Calculated properties

PdSe [P63/mmc] | r²SCAN | formation enthalpy: -0.30 eV/atom
AuGe4Rh3Y2 [P-4m2] | r²SCAN | formation enthalpy: -0.78 eV/atom
SeSn3Te2 [C2/c] | r2SCAN+rVV10 | formation enthalpy: -0.32 eV/atom
CoLaZn3 [P21/m] | r²SCAN | formation enthalpy: -0.17 eV/atom